AgI(110) on top of MgSe₂(100), fit 3 by r2SCAN+rVV10 -> work of separation W_sep 0.369 J m⁻², d_min (film–substrate) 2.58 Å, interface dipole 0.372 eV